Relaxed structures from a DFT study of the aqueous cleavage of the Zr-O bond of Zr(OH)3-OZr(OH)3 (a cluster model of ZrO2) by OH⁻; no further explicit waters, hydrolysis

They can include metastable forms and fragments. Learned potentials proposed many of the starting structures.

The reactants' complex (7 H, 8 O and 2 Zr atoms, charge -1, singlet), relaxed in B3LYP-D4 in a continuum of water:
17
pbc="F F F"
O 1.531 -2.056 0.543
Zr 1.032 -0.73 1.941
O 0.022 -1.625 3.431
O 2.673 0.127 2.726
O -0.061 0.504 0.914
Zr -0.764 0.684 -0.965
O -1.78 2.436 -0.598
O 0.278 -1.023 -1.612
O 0.265 1.738 -2.41
O -2.504 -0.313 -1.398
H 1.137 -1.808 -0.34
H -0.886 -1.958 3.379
H 3.194 0.833 2.317
H -2.172 3.079 -1.203
H 0.436 -1.306 -2.522
H 0.929 1.24 -2.909
H -3.331 0.179 -1.294

The products' complex (7 H, 8 O and 2 Zr atoms, charge -1, singlet), relaxed in B3LYP-D4 in a continuum of water:
17
pbc="F F F"
O -0.591 0.04 2.32
Zr -1.918 0.21 0.762
O -1.804 -1.476 -0.404
O -3.627 0.4 1.413
O -1.416 1.852 -0.367
Zr 1.92 -0.253 -0.715
O 1.076 1.421 -1.345
O 1.91 -0.241 1.27
O 0.761 -1.759 -1.293
O 3.79 -0.535 -1.38
H -0.822 0.046 3.259
H -2.535 -2.084 -0.58
H -1.996 2.601 -0.561
H 0.165 1.682 -1.049
H 1.05 -0.147 1.754
H -0.194 -1.752 -1.023
H 4.233 -0.005 -2.059
